crystal; space group; functional; average of the 6 shortest interatomic distances from the P site [Å]
monoclinic Ca4PNbS8; C2/m, no. 12; DFT-PBE; 2.424